DFT results

We ran GFN1-xTB (tight binding) on Ni6GeSi5 (Pmm2) (-2.4% biaxial strain in the (001) plane) (remark: doubtful: it relaxed to a cell whose proportions differ from the given one's by over 8%) and found that its energy difference ΔE with respect to the unstrained lattice is 5.600 meV per atom and its ⟨σ_∥⟩ (tension positive) is -3.143 GPa.

We ran DFT-PBEsol on Bi4Si3O12 (I-43d) (-0.8% uniaxial strain along [001]) and found that its energy difference ΔE with respect to the unstrained lattice is 0.490 meV per atom and its axial stress under uniaxial loading (tensile positive) is -1.091 GPa.

When sodalite-type Cd4Al6O12S (-1% uniaxial strain along [111]) is calculated with PET-OMat-S+D3(BJ) (machine-learned potential), the energy difference ΔE with respect to the unstrained lattice is 0.464 meV per atom and the axial stress under uniaxial loading (tensile positive) is -0.965 GPa.

When TlSbO2 (P4mm) (-0.75% biaxial strain in the (001) plane) is calculated with PBEsol+D3(BJ), the energy difference ΔE with respect to the unstrained lattice is 1.147 meV per atom and the ⟨σ_∥⟩ (tension positive) is -1.414 GPa.

When GeSi3O8 (Cmmm) (+2.4% biaxial strain in the (001) plane, other dimensions held) is calculated with SevenNet-0 (machine-learned potential), the energy difference ΔE with respect to the unstrained lattice is 15.40 meV per atom and the ⟨σ_∥⟩ (tension positive) is 11.24 GPa.

When CuAu-I GaAlAs2 (+2% uniaxial strain along [001]) is calculated with GFN1-xTB (tight binding), the energy difference ΔE with respect to the unstrained lattice is 1.499 meV per atom and the axial stress under uniaxial loading (tensile positive) is 1.082 GPa.

When Ta2Nb3N5 (P-6m2) (+2.4% biaxial strain in the (0001) plane) is calculated with SevenNet-l3i5 (machine-learned potential), the energy difference ΔE with respect to the unstrained lattice is 27.62 meV per atom and the ⟨σ_∥⟩ (tension positive) is 15.90 GPa.

We ran GFN1-xTB (tight binding) on In2AlP2As (P3m1) (+3% biaxial strain in the (0001) plane) and found that its energy difference ΔE with respect to the unstrained lattice is 14.86 meV per atom and its ⟨σ_∥⟩ (tension positive) is 3.256 GPa.

We ran PET-MAD-S 1.6 (machine-learned potential) on Li2AgSb (Cmcm) (+2.4% biaxial strain in the (001) plane, other dimensions held) and found that its energy difference ΔE with respect to the unstrained lattice is 4.373 meV per atom and its ⟨σ_∥⟩ (tension positive) is 1.331 GPa.

We ran MACE-MPA-0 (machine-learned potential) on LaYCuO4 (lanthanum yttrium copper oxide) (Aem2) (+2.4% biaxial strain in the (010) plane, other dimensions held) and found that its energy difference ΔE with respect to the unstrained lattice is 13.31 meV per atom and its ⟨σ_∥⟩ (tension positive) is 6.283 GPa.

We ran PET-MAD-S 1.6 (machine-learned potential) on Zn2SnGeN4 (Pc) (-0.75% uniaxial strain along [001]) and found that its energy difference ΔE with respect to the unstrained lattice is 0.535 meV per atom and its axial stress under uniaxial loading (tensile positive) is -1.762 GPa.

We ran SevenNet-0 (machine-learned potential) on Hf3TiN4 (hafnium titanium nitride) (Pm-3m) (+2% biaxial strain in the (111) plane) and found that its energy difference ΔE with respect to the unstrained lattice is 8.167 meV per atom and its ⟨σ_∥⟩ (tension positive) is 5.861 GPa.

When an atomically thin sheet of HfZrSe3Te (+0.5% biaxial strain in its plane) is calculated with DFT-PBEsol, the energy difference ΔE with respect to the unstrained lattice is 0.389 meV per atom and the average in-plane stress (tensile positive) is 0.354 N/m.

We ran RPBE on RbCdF3 (rubidium cadmium fluoride) (Pm-3m) (-2.25% biaxial strain in the (110) plane, other dimensions held) and found that its energy difference ΔE with respect to the unstrained lattice is 7.988 meV per atom and its ⟨σ_∥⟩ (tension positive) is -2.672 GPa.

We ran MACE-MPA-0 (machine-learned potential) on K2MnPI (Ima2) (+2% biaxial strain in the (100) plane) (remark: not the ground state) and found that its energy difference ΔE with respect to the unstrained lattice is 2.939 meV per atom and its ⟨σ_∥⟩ (tension positive) is 0.673 GPa.

When Ag2CuSn (Pmn21) (-1.5% biaxial strain in the (001) plane, other dimensions held) is calculated with PET-MAD-S 1.6 (machine-learned potential), the energy difference ΔE with respect to the unstrained lattice is 5.064 meV per atom and the ⟨σ_∥⟩ (tension positive) is -3.260 GPa.

When cubic Y2O3 (Ia-3) (-2% biaxial strain in the (001) plane) is calculated with DFT-PBEsol, the energy difference ΔE with respect to the unstrained lattice is 8.454 meV per atom and the ⟨σ_∥⟩ (tension positive) is -4.617 GPa.

We ran MEAM (force field) on MnFeCoNi intermetallic (Pmm2) (+0.8% uniaxial strain along [100]) and found that its energy difference ΔE with respect to the unstrained lattice is 0.396 meV per atom and its axial stress under uniaxial loading (tensile positive) is 1.366 GPa.

When GeSiO4 (Cc) (+1.6% biaxial strain in the (001) plane) is calculated with MACE-MPA-0 (machine-learned potential), the energy difference ΔE with respect to the unstrained lattice is 1.847 meV per atom and the ⟨σ_∥⟩ (tension positive) is 1.115 GPa.

We ran PBE+D3(BJ) on RbLaAsCl (R3m) (+1% biaxial strain in the (0001) plane, other dimensions held) and found that its energy difference ΔE with respect to the unstrained lattice is 1.538 meV per atom and its ⟨σ_∥⟩ (tension positive) is 0.721 GPa.

We ran DFT (LDA) on Li2ClBr (R-3m) (+1.5% shear strain between [1-100] and [0001]) and found that its energy difference ΔE with respect to the unstrained lattice is 0.301 meV per atom and its shear stress τ is 0.372 GPa.

We ran PET-OMat-S (machine-learned potential) on La2AlInGeSi (Imm2) (+1.5% uniaxial strain along [100]) and found that its energy difference ΔE with respect to the unstrained lattice is 1.165 meV per atom and its axial stress under uniaxial loading (tensile positive) is 0.981 GPa.

We ran DFT-PBEsol on Al2PAs (P-4m2) (+2% uniaxial strain along [110]) and found that its energy difference ΔE with respect to the unstrained lattice is 2.100 meV per atom and its axial stress under uniaxial loading (tensile positive) is 1.619 GPa.

When KCdSb (potassium cadmium antimonide) (P4/nmm) (+1.5% uniaxial strain along [110]) is calculated with r²SCAN+SOC, the energy difference ΔE with respect to the unstrained lattice is 0.838 meV per atom and the axial stress under uniaxial loading (tensile positive) is 0.548 GPa.